First-principles data

## KAg2I3 in Cmcm
GGA-PBEsol results
mean electron effective mass: 0.25 m_e

## PbGeO2 in Cmc21
rev-vdW-DF2 results
mean electron effective mass: 0.36 m_e

## YSnSbS4, free-standing 2D crystal, in the ScSnSbS4 lattice
GLLB-SC results
remark: doubtful
mean electron effective mass: 0.99 m_e

## BaPbHf2O6 in P4/mmm, at a pressure of 5 GPa
GGA-PBEsol results
remark: doubtful
mean electron effective mass: 0.82 m_e

## Pb2ZrHfO6 in R3m, +0.8% uniaxial strain parallel to [0001]
GGA-PBE results
mean electron effective mass: 0.37 m_e

## Sn3N4 in P31c
PBE+D3 results
mean electron effective mass: 0.13 m_e

## Li2H2OS in Pm
PBEsol+U results
mean electron effective mass: 0.51 m_e

## CsTlF3 in Fm-3m
vdW-DF2 results
mean electron effective mass: 0.62 m_e